According to r²SCAN+rVV10, wurtzite Al0.83Sc0.17N with Lu on 8.33% of the cation sites (stress-free, one quasi-random Al36Sc8Lu4N48 cell) has a volume per cation site of 22.76 Å³, a c/a ratio of 1.552 and a mean internal parameter u of 0.3908.
At the r²SCAN+rVV10 level, polar orthorhombic (Pca2_1) ZrO2, Gd on 12.5% of cation sites, Si on 6.25% of cation sites, compensating O vacancies on 3.12% of O sites (zero pressure, one Zr26Gd4Si2O62 SQS) (remark: the polar phase is strongly distorted) shows a volume per cation site of 34.43 Å³ and a mean polar displacement of the anions from their fluorite sites of 0.227 Å.
According to r²SCAN+rVV10, sphalerite-structure Al0.75Sc0.25N:Gd (16.7 at.% of cations) (zero pressure, one Al28Sc12Gd8N48 SQS) has a volume per cation site of 24.99 Å³.
At the r²SCAN+rVV10 level, antipolar orthorhombic (Pbca) ZrO2 with Y on 18.8% of the cation sites and compensating vacancies on 4.69% of the O sites (stress-free, one quasi-random Zr26Y6O61 cell) (remark: the antipolar phase is strongly distorted; a more distorted form of the stress-free antipolar phase is lower) shows a volume per cation site of 34.57 Å³.
At the r²SCAN+rVV10 level, wz-Al0.75Sc0.25N with a cation-site La concentration of 16.7% ((0001) film, ε_xx = ε_yy = -1%, single SQS cell (Al28Sc12La8N48), lowest unconstrained switching pathway found, 48 f.u. switched) (remark: the saddle is unconfirmed) shows a volume per cation site (at the transition state) of 25.78 Å³, a c/a ratio (at the transition state) of 1.612 and a calculated band gap (at the transition state) of 2.2 eV.
According to r²SCAN+rVV10, polar orthorhombic Hf0.25Zr0.75O2 with Ce substituting for 6.25% of the cations (unstressed, a single quasi-random Zr23Hf7Ce2O64 supercell, uniform P reversal in which polar and spacer layers trade places) (remark: the band's highest image may be no saddle; another path to the same state is lower) has a volume per cation site (at the transition state) of 37.10 Å³ and a calculated band gap (at the transition state) of 2.5 eV.
According to r²SCAN+rVV10, vacancy-compensated Al-doped Pca2₁ HfO2, Al on 6.25% of cation sites and vacancies on 1.56% of O sites ((111) thin film, in-plane biaxial strain -2%, one Hf30Al2O63 quasirandom supercell, homogeneous ferroelectric switching along the polar/spacer layer-exchange path) (remark: the polar phase is strongly distorted; the band's highest image may be no saddle) has a volume per cation site (at the transition state) of 33.29 Å³ and a calculated band gap (at the transition state) of 4.5 eV.
At the r²SCAN+rVV10 level, antipolar orthorhombic (Pbca) ZrO2 (clamped to the polar phase's (111) plane at -3% biaxial strain, in its own lowest orientation) shows a volume per cation site of 32.56 Å³ and a mean in-plane stress (positive if tensile) of -12.6 GPa.
At the r²SCAN+rVV10 level, Pbca HfO2 doped with 6.25% Y on the cation sublattice, with 1.56% charge-compensating plus 3.12% uncompensated vacancies on the O sublattice (zero pressure, one Hf30Y2O61 SQS) shows a volume per cation site of 33.17 Å³.
According to r²SCAN+rVV10, rs-AlN with 25 cation% Zn and 25 cation% Zr (zero pressure, one Al24Zn12Zr12N48 SQS) has a volume per cation site of 19.78 Å³.
At the r²SCAN+rVV10 level, (La,Si):Hf0.5Zr0.5O2, tetragonal P42/nmc, 6.25% La plus 3.12% Si cation-site substitution with compensating vacancies on 1.56% of O sites (zero pressure, one Zr15Hf14La2SiO63 SQS) shows a volume per cation site of 33.78 Å³.
At the r²SCAN+rVV10 level, La,F-codoped polar orthorhombic HfO2 (Pca2₁) with La on 6.25% of cation sites and F on 3.12% of anion sites (unstressed, one Hf30La2O62F2 SQS, uniform polarization inversion, SA-type oxygen displacement across the cation planes, Pbcm structure on the path) shows a volume per cation site (at the transition state) of 33.32 Å³ and a calculated band gap (at the transition state) of 4.7 eV.
According to r²SCAN+rVV10, polar orthorhombic (Pca2_1) HfO2, La on 6.25% of cation sites, Al on 6.25% of cation sites, compensating O vacancies on 3.12% of O sites (fully relaxed, one Hf28La2Al2O62 SQS, lowest unconstrained polarization switching pathway found for 32 f.u.) (remark: the polar phase is strongly distorted) has a volume per cation site (at the transition state) of 33.59 Å³ and a calculated band gap (at the transition state) of 4.0 eV.
At the r²SCAN+rVV10 level, zirconium-doped, cation-deficient Al0.75Sc0.25N, hexagonal BN-like polymorph with planarity enforced, 6.25% dopant and 2.08% compensating vacancies on cation sites (zero pressure, one Al32Sc12Zr3N48 SQS) shows a volume per cation site of 21.88 Å³ and a c/a ratio of 1.256.
At the r²SCAN+rVV10 level, layered hexagonal (held flat) AlN with Mg on 12.5% of the cation sites and Hf on 12.5% of the cation sites (stress-free, one quasi-random Al36Mg6Hf6N48 cell) shows a volume per cation site of 21.02 Å³ and a c/a ratio of 1.259.
According to r²SCAN+rVV10, Hf0.5Zr0.5O2 with the monoclinic P21/c structure, Er acceptors on 6.25% of the cation sublattice, O-site vacancies (1.56%) providing charge compensation (-2% biaxial strain relative to the polar phase's (001) plane, lowest-energy orientation for this phase, one Hf15Zr15Er2O63 SQS cell) has a volume per cation site of 34.02 Å³ and a mean in-plane stress (positive if tensile) of -9.8 GPa.
According to r²SCAN+rVV10, vacancy-compensated Mg-doped Pca2₁ ZrO2, Mg on 3.12% of cation sites and vacancies on 1.56% of O sites ((001) thin film, in-plane biaxial strain +2%, one Zr31MgO63 quasirandom supercell, homogeneous ferroelectric switching along the polar/spacer layer-exchange path) has a volume per cation site (at the transition state) of 35.00 Å³ and a calculated band gap (at the transition state) of 4.0 eV.
According to r²SCAN+rVV10, vacancy-compensated Ba-doped Pca2₁ Hf0.5Zr0.5O2, Ba on 9.38% of cation sites and vacancies on 4.69% of O sites (zero pressure, one Zr15Hf14Ba3O61 SQS) (remark: a more distorted form of the stress-free polar phase is lower) has a volume per cation site of 34.76 Å³ and a mean polar displacement of the anions from their fluorite sites of 0.264 Å.
According to r²SCAN+rVV10, zirconium-doped wurtzite Al0.75Sc0.25N (6.25% of the cation sites) with 2.08% compensating cation vacancies (film orientation (0001), -1% biaxial strain, Al32Sc12Zr3N48 simulation cell, one quasi-random structure) has a volume per cation site of 22.72 Å³, a c/a ratio of 1.538, a mean internal parameter u of 0.3985 and a mean in-plane stress (positive if tensile) of -3.2 GPa.
According to r²SCAN+rVV10, P42/nmc tetragonal HfO2:(Nb,N), Nb on 3.12% of cation sites, N on 1.56% of anion sites (zero pressure, one Hf31NbO63N SQS) has a volume per cation site of 32.97 Å³.
According to r²SCAN+rVV10, Ge-doped t-ZrO2 (P42/nmc, 6.25% Ge on cation sites) (-3% biaxial strain relative to the polar phase's (111) plane, lowest-energy orientation for this phase, one Zr30Ge2O64 SQS cell) (remark: the tetragonal cell is distorted, and is tetragonal only on average) has a volume per cation site of 33.44 Å³ and a mean in-plane stress (positive if tensile) of -3.4 GPa.
At the r²SCAN+rVV10 level, wurtzite Al0.75Sc0.25N with Zn on 4.17% of the cation sites and O on 4.17% of the anion sites (stress-free, one quasi-random Al34Sc12Zn2N46O2 cell) shows a volume per cation site of 22.54 Å³, a c/a ratio of 1.558 and a mean internal parameter u of 0.3896.
According to r²SCAN+rVV10, wz-GaN with a cation-site Sc concentration of 16.7% (film orientation (0001), +1% biaxial strain, Ga40Sc8N48 simulation cell, one quasi-random structure) has a volume per cation site of 23.84 Å³, a c/a ratio of 1.578, a mean internal parameter u of 0.3839 and a mean in-plane stress (positive if tensile) of 3.6 GPa.
At the r²SCAN+rVV10 level, polar orthorhombic (Pca21) Hf0.5Zr0.5O2 with Ga on 6.25% of the cation sites, Sc on 6.25% of the cation sites and compensating vacancies on 3.12% of the O sites (stress-free, one quasi-random Hf14Zr14Ga2Sc2O62 cell, lowest unconstrained path found for polarization reversal in 32 formula units) (remark: a more distorted form of the stress-free polar phase is lower) shows a volume per cation site (at the transition state) of 33.23 Å³ and a calculated band gap (at the transition state) of 3.9 eV.
At the r²SCAN+rVV10 level, N-doped antipolar Pbca Hf0.5Zr0.5O2 (6.25% of anion sites) with charge-compensating vacancies on 3.12% of the O sites (zero pressure, one Hf16Zr16O58N4 SQS) shows a volume per cation site of 33.38 Å³.
At the r²SCAN+rVV10 level, wurtzite GaN with Ca on 12.5% of the cation sites and compensating vacancies on 4.17% of the N sites (stress-free, one quasi-random Ga42Ca6N46 cell, uniform polarization reversal through the layered hexagonal structure) shows a volume per cation site (at the transition state) of 23.17 Å³, a c/a ratio (at the transition state) of 1.390 and a calculated band gap (at the transition state) of 0.5 eV.
According to r²SCAN+rVV10, polar orthorhombic (Pca21) ZrO2 with Sc on 6.25% of the cation sites and compensating vacancies on 1.56% of the O sites ((001) film at +3% biaxial strain, one quasi-random Zr30Sc2O63 cell) has a volume per cation site of 35.38 Å³, a mean polar displacement of the anions from their fluorite sites of 0.230 Å and a mean in-plane stress (positive if tensile) of 10.7 GPa.
At the r²SCAN+rVV10 level, wz-GaN with a cation-site Sc concentration of 41.7% (film orientation (0001), +3% biaxial strain, Ga28Sc20N48 simulation cell, one quasi-random structure) shows a volume per cation site of 25.28 Å³, a c/a ratio of 1.443, a mean internal parameter u of 0.4108 and a mean in-plane stress (positive if tensile) of 6.4 GPa.
According to r²SCAN+rVV10, Hf0.5Zr0.5O2 with the monoclinic P21/c structure, Gd acceptors on 6.25% of the cation sublattice, O-site vacancies (1.56%) providing charge compensation (0% biaxial strain relative to the polar phase's (001) plane, lowest-energy orientation for this phase, one Hf15Zr15Gd2O63 SQS cell) has a volume per cation site of 34.93 Å³ and a mean in-plane stress (positive if tensile) of -1.2 GPa.
At the r²SCAN+rVV10 level, polar orthorhombic (Pca2_1) ZrO2, Gd on 6.25% of cation sites, Ti on 3.12% of cation sites, compensating O vacancies on 1.56% of O sites (unstressed, one Zr29Gd2TiO63 SQS, uniform polarization inversion, SA-type oxygen displacement across the cation planes, Pbcm structure on the path) (remark: 4f levels left out) shows a volume per cation site (at the transition state) of 33.62 Å³ and a calculated band gap (at the transition state) of 3.4 eV.
At the r²SCAN+rVV10 level, Mg-substituted wurtzite Al0.67Sc0.33N, 18.8% on cation sites, with 6.25% of N sites vacant to compensate (zero pressure, one Al23Sc16Mg9N45 SQS) shows a volume per cation site of 24.25 Å³, a c/a ratio of 1.471 and a mean internal parameter u of 0.4137.
According to r²SCAN+rVV10, polar orthorhombic (Pca21) HfO2 with In on 6.25% of the cation sites and Ta on 6.25% of the cation sites (zero pressure, one Hf28In2Ta2O64 SQS) has a volume per cation site of 33.08 Å³ and a mean polar displacement of the anions from their fluorite sites of 0.285 Å.